{"compound": "4H-SiC (P63mc) with B on 2.08% of the C sites (1.0×10²¹ cm⁻³)", "system": "periodic array of neutral dopants, site beside 4 Si (quasi-cubic), at the undoped r2SCAN lattice, site symmetry 3m, no spin-orbit coupling", "method": "LAK on r2SCAN geometries", "remark": "the same calculation in HSE06 missed its lab check; another form is close in energy, and other methods may prefer it", "theoretical band gap change of the undoped host at the same hole concentration in a jellium background [eV]": 0.026, "conductivity effective mass of the undoped host with an equal hole concentration in jellium [mₑ]": 1.07, "unscreened plasma energy of the undoped host at the same hole concentration with a jellium background [eV]": 1.14}
{"compound": "gaseous HfCl(OEt)", "system": "name: chloro(ethoxo)hafnium", "method": "ωB97X-D3(BJ)", "q_Hirshfeld(Hf) [e]": 0.43, "q_Hirshfeld(Cl) [e]": -0.26, "net charge on the OC2H5 ligand from Hirshfeld population analysis [e]": -0.17}
{"compound": "amorphous SiO2 with 4.1 OH/nm²", "system": "reaction O-H* + Hf(OiPr)4 → O-Hf(OiPr)3* + iPrOH (Hf(OiPr)4 = tetraisopropoxohafnium) at a full inhibitor layer of (dimethylamino)trimethylsilane (bound by SiMe3(NMe2) + H* → SiC3H9* + C2H7N; 2.8 per nm²), less one molecule per cell,, 1.45 nm² cell", "method": "ωB97M-V//r2SCAN+rVV10", "remark": "not checked against measurements; crowded by its periodic images; from a constrained structure, not a true saddle; one patch of a glass that a learned potential made; the slab has a lower form", "activation energy from the adsorbed state [eV]": 0.15}
{"compound": "gas-phase dissociative ionization e⁻ + TaCl4(OEt) → TaCl4⁺ + OEt + 2 e⁻", "method": "PBE0-D3(BJ)//ωB97X-D3(BJ)", "remark": "not checked against measurements; a structure keeps a stray imaginary mode", "thermochemical onset at 0 K [eV]": 11.07}